DFT results

Crystal, System, Theory, "d_min(As–O), q = +1 [Å]", Displacement of As from the lattice site in charge state +1 [Å]
cubic STO, As atom occupying a Sr lattice site (As_Sr), DD-RSH-CAM, 1.81, 0.89